Computed values

compound; space group; case; method; remark; result
hafnium disulphide; I-42d, #122; Al-on-Hf substitution, 10% Al; DFT-PBE; -; "net spin moment of the cell 1 μB; largest spin moment on one atom 0.096 μB"
HfSi5N8; I-4, #82; neutral N vacancy (next to 2 Si), 28-atom cell; TPSS; -; "net spin moment of the cell 1 μB; largest spin moment on one atom 0.163 μB"
Zn2MgO3; P3m1, #156; neutral Mg vacancy (site 1 of 2), 36-atom cell; DFT-PBEsol; doubtful: the moment doesn't fit the electron count, so bands are partly filled on this k-mesh; "net spin moment of the cell 1.755 μB; largest spin moment on one atom 0.304 μB"
ordered Ga0.5Al0.5N; P3m1, #156; Mg-on-Al substitution (site 2 of 2), 1 in 8; optB88-vdW; doubtful: the moment doesn't fit the electron count, so bands are partly filled on this k-mesh; "net spin moment of the cell 0.646 μB; largest spin moment on one atom 0.119 μB"
ordered Cd0.5Hg0.5S0.5Se0.5; Pmm2, #25; P-on-S substitution, 1 in 8; DFT-PBEsol; doubtful; "net spin moment of the cell 0.440 μB; largest spin moment on one atom 0.052 μB"
tetradymite-type Bi2Se2Te; -; neutral Bi-on-Se antisite defect, 35-atom cell; PBE+D3(BJ); doubtful: the moment doesn't fit the electron count, so bands are partly filled on this k-mesh; "net spin moment of the cell 0.673 μB; largest spin moment on one atom 0.077 μB"
calcite-type aluminium orthoborate; -; Zn-on-Al substitution, 1 in 8; DFT-PBE; -; "net spin moment of the cell 0.931 μB; largest spin moment on one atom 0.077 μB"
ordered GeSn1.5Si0.5N4; Pm, #6; In-on-Sn substitution (site 2 of 3), 1 in 6; PBE+D3(BJ); doubtful: the moment doesn't fit the electron count, so bands are partly filled on this k-mesh; "net spin moment of the cell 0.892 μB; largest spin moment on one atom 0.088 μB"
Al5ScN6; R3, #146; neutral Al vacancy (site 2 of 3), 24-atom cell; DFT-PBE; -; "net spin moment of the cell 3 μB; largest spin moment on one atom 0.526 μB"
BAs; -; O substituting for As in a sheet, 1 in 16; DFT-r2SCAN; doubtful; net spin moment of the cell 1 μB
ordered MgS0.5Se0.5; R3m, #160; Sb-on-Mg substitution (next to 3 S and 1 Se), 1 in 14; DFT-r2SCAN; -; "net spin moment of the cell 0.998 μB; largest spin moment on one atom 0.296 μB"
K4Ta2Sb2O11N; Amm2; close pair; DFT-PBEsol; -; "net spin moment of the cell 2 μB; largest spin moment on one atom 0.623 μB; interaction energy of the pair (negative for attraction) -0.512 eV"
In5Sc3N8; Cmm2; Zn substituting for In (site 3 of 4), 10% Zn; DFT (LDA); doubtful; "net spin moment of the cell 0.249 μB; largest spin moment on one atom 0.057 μB"
Mg2Hg2SeTe3; Pmm2; Sb substituting for Te (site 2 of 2), 16.7% Sb; DFT-PBE; doubtful: the moment doesn't fit the electron count, so bands are partly filled on this k-mesh; "net spin moment of the cell 0.698 μB; largest spin moment on one atom 0.125 μB"
ordered W0.5Mo0.5Se2; P-6m2, #187; vanadium-on-W substitution, 1 in 4; rev-vdW-DF2; doubtful: the moment doesn't fit the electron count, so bands are partly filled on this k-mesh; "net spin moment of the cell 0.629 μB; largest spin moment on one atom 0.274 μB"
ordered Ge1.5Si1.5N4; P-6, #174; neutral Ge vacancy, 28-atom cell; MS2; -; "net spin moment of the cell 4 μB; largest spin moment on one atom 0.601 μB"
SrMg2As2; P-3m1; neutral As vacancy, under -3% of biaxial strain in the (0001) plane (on the ordered crystal's own axes), 30-atom cell; DFT-PBE; doubtful; "net spin moment of the cell 0.333 μB; largest spin moment on one atom 0.009 μB"
Si2GeO6; C2, #5; Ag-on-Ge substitution, 1 in 4; DFT-PBE; -; "net spin moment of the cell 1 μB; largest spin moment on one atom 0.178 μB"
Sb3AsSe3; R3m; S substituting for As, 1 in 4; DFT-PBEsol; doubtful: the moment doesn't fit the electron count, so bands are partly filled on this k-mesh; "net spin moment of the cell 0.749 μB; largest spin moment on one atom 0.081 μB"
CuThRbS3; Cmcm, #63; neutral H interstitial defect, 36-atom cell; DFT-r2SCAN; -; "net spin moment of the cell 1 μB; largest spin moment on one atom 0.402 μB"
Cu3VSe4; P-43m; neutral V vacancy, 32-atom cell; DFT-PBEsol; -; "net spin moment of the cell 1.012 μB; largest spin moment on one atom 0.106 μB"
ErCu2Y; Fm-3m, #225; Au-on-Cu substitution, 1 in 16; DFT-r2SCAN; doubtful; net spin moment of the cell 22.65 μB
Na3OCl; Pm-3m; P substituting for O, 12.5% P; DFT-PBE; -; "net spin moment of the cell 1 μB; largest spin moment on one atom 0.630 μB"
ordered Hf0.75Ti0.25O2; I-42m, #121; neutral Hf vacancy (8-fold site), 24-atom cell; DFT (LDA); -; "net spin moment of the cell 4 μB; largest spin moment on one atom 0.497 μB"